Nb4TaSi3 in I4/mcm, (100) facet, 10.0-Å-thick slab by DFT-PBEsol → density of states within about 0.2 eV of the Fermi level 0.797 states/eV per atom
FeY2C2 in C2/m, (001) facet, 22.5-Å-thick slab by HSE12s → density of states within about 0.2 eV of the Fermi level 0.284 states/eV per atom, spin polarisation near the Fermi level -16.46 %, largest spin moment on one atom 2.524 μB
YMg2As2 in P-3m1 by DFT-r2SCAN → density of states within about 0.2 eV of the Fermi level 0.316 states/eV per atom
FeSc2Mg in P4/mmm, (110) facet, 8.8-Å-thick slab by DFT (LDA) → density of states within about 0.2 eV of the Fermi level 1.132 states/eV per atom
Ni2Zr2Sc in P4/mbm, (100) facet, 7.3-Å-thick slab by DFT-r2SCAN → density of states within about 0.2 eV of the Fermi level 0.970 states/eV per atom
CoRhSrAs2 in I-4m2, (100) facet, 3.9-Å-thick slab by DFT-PBEsol → density of states within about 0.2 eV of the Fermi level 0.967 states/eV per atom, spin polarisation near the Fermi level -18.82 %, largest spin moment on one atom 0.636 μB
BaAuNiSn2 in P4/nmm, (100) surface, 9.4 Å film by DFT-HSE06 (remark: doubtful) → density of states within about 0.2 eV of the Fermi level 0.583 states/eV per atom
Pt4Rh4Mo in I4/mmm, (100) facet, 12.2-Å-thick slab by DFT-PBEsol → density of states within about 0.2 eV of the Fermi level 1.243 states/eV per atom